Simulation summary

Ge at the Σ3 (112)[1-10] symmetric tilt grain boundary in fcc Rh, most stable interstitial site, one solute atom per 0.71 nm²
functional: DFT-r2SCAN
remark: this method missed its lab check
segregation energy relative to a substitutional site in bulk Rh (negative = favorable segregation): 0.89 eV

Zn at the coincidence interface of Rh(111) with N-terminated WC-type TaN(0001), substituting on the most compressed Rh site, one solute atom per 1.00 nm², matched at 16:13 surface cells, rotated by 13.9°, TaN strained by 1.5% and 1.5%
functional: DFT-r2SCAN
remark: not checked against measurements; an idealized interface, with no sites tried inside the TaN
segregation energy relative to a substitutional site in bulk Rh (negative = favorable segregation): 0.16 eV

Ni atom at the coherent Rh/Ru interface with Rh(111) ∥ Ru(0001), one solute atom per 0.75 nm², matched at 1:1 surface cells, rotated by 0°, Ru strained by -0.6% and -0.6%
functional: RPBE
remark: not checked against measurements; an idealized interface, with no sites tried inside the Ru
segregation energy at the most stable site, relative to a substitutional site in bulk Rh (negative = favorable segregation): -0.03 eV

Hf at the Rh(111)/TiN(111) coincidence interface with Ti-terminated TiN, substituting on the most open Rh site, one solute atom per 1.00 nm², matched at 16:13 surface cells, rotated by 13.9°, TiN strained by -0.4% and -0.4%
functional: DFT-r2SCAN
remark: not checked against measurements; an idealized interface, with no sites tried inside the TiN
segregation energy relative to a substitutional site in bulk Rh (negative = favorable segregation): 1.73 eV

Pd at the coincidence interface of Rh(111) with β-Si3N4(0001), substituting for Rh 0.8 Å from the interface plane, one solute atom per 1.56 nm², matched at 25:3 surface cells, rotated by 30°, Si3N4 strained by 2% and 2%
functional: DFT-r2SCAN
remark: not checked against measurements; an idealized interface, with no sites tried inside the Si3N4
segregation energy relative to a substitutional site in bulk Rh (negative = favorable segregation): -0.22 eV